At the r²SCAN with HSE06 band edges level, RhO2 on a 3C-SiC(100) substrate (remark: this method failed its lab check) shows an E_c − E_F at the interface of -0.12 eV and an E_F − E_v at the interface of 2.34 eV. At the r²SCAN with hybrid band edges level, amorphous Al2Ti2O7 in contact with Ge (remark: a learned potential made the glass; this method failed its lab check) shows a conduction band lineup (Al2Ti2O7 measured from Ge) of 1.716 eV and a valence band lineup (Ge measured from Al2Ti2O7) of 3.236 eV. According to r²SCAN with HSE06 band edges, CuAl on a diamond(110) substrate (remark: this method failed its lab check) has an E_c − E_F at the interface of 4.26 eV and an E_F − E_v at the interface of 1.04 eV. According to DFT-r2SCAN, Se-doped TiSi(111)/Si(001) interface (Se on Si site) (2D concentration of 1.12×10¹⁴ atoms per cm²) (remark: an idealized interface; this method failed its lab check) has an n-type Schottky barrier height of 0.50 eV and a p-type SBH of 0.28 eV. At the r²SCAN with HSE06 band edges level, PtSn on an AlGaN2(0001) substrate (remark: this method failed its lab check) shows an E_c − E_F at the interface of 1.49 eV and an E_F − E_v at the interface of 2.70 eV. At the r²SCAN+rVV10 with HSE06 band edges level, Fm-3m Al(100) on Fm-3m MgO(100) (remark: this method failed a lab check: a barrier's change between two metals on one substrate) shows an E_c − E_F at the interface of 3.49 eV and an E_F − E_v at the interface of 3.21 eV. According to r²SCAN with HSE06 band edges, Lu on a Ge(110) substrate has an E_c − E_F at the interface of 0.45 eV and an E_F − E_v at the interface of 0.20 eV. According to r²SCAN with HSE06 band edges, W on an AlN(0001) substrate (remark: this method failed its lab check) has an E_c − E_F at the interface of 2.79 eV and an E_F − E_v at the interface of 2.82 eV. At the r²SCAN+rVV10 with HSE06 band edges level, zircon-structured HfSiO4(100) covered by CuZn(110) shows an E_c − E_F at the interface of 2.58 eV. According to r²SCAN+rVV10 with HSE06 band edges, the Sc5Ge3(0001)/AlN(10-10) contact (remark: this method failed a lab check: a barrier's change between two metals on one substrate) has an E_c − E_F at the interface of 1.98 eV and an E_F − E_v at the interface of 3.66 eV. According to r²SCAN+rVV10 with HSE06 band edges, Fm-3m TiN(100) on Cmcm BaZnOS(010) (remark: this method failed a lab check: a barrier's change between two metals on one substrate) has an E_c − E_F at the interface of 0.26 eV and an E_F − E_v at the interface of 3.12 eV. According to r²SCAN+rVV10 with HSE06 band edges, the Pt(100)/Ba2NF(10-14) contact (remark: this method failed a lab check: a barrier's change between two metals on one substrate) has an E_c − E_F at the interface of 1.24 eV and an E_F − E_v at the interface of 0.59 eV.